DFT results

| compound | system | theory | remark | log₁₀ of the net reaction rate per surface site (s⁻¹) at 150 °C, side reactions ignored | log₁₀ of the net reaction rate per surface site (s⁻¹) at 250 °C, side reactions ignored | log₁₀ of the net reaction rate per surface site (s⁻¹) at 350 °C, side reactions ignored |
|---|---|---|---|---|---|---|
| amorphous Si3N4 with 4.3 NH2 and 4.3 NH per nm² | reaction [C4H11N]* + HfCl4 → [C4H11N]·HfCl4* at a full inhibitor layer of butylamine (bound by BuNH2 → C4H11N*; 1.7 per nm²), 1.16 nm² cell, gas at 10 Pa | transition-state theory on r2SCAN+rVV10 | not checked against measurements; an unconfirmed saddle; its edge-sharing tetrahedra may be unusually reactive; one patch of a glass that a learned potential made; the product can fall back, so it assumes a further step that takes 1 s; the reference layer relaxed to a lower form; the separated products may be too high; the slab has a lower form; with estimated vibrations | -9.9 | -8.0 | -6.7 |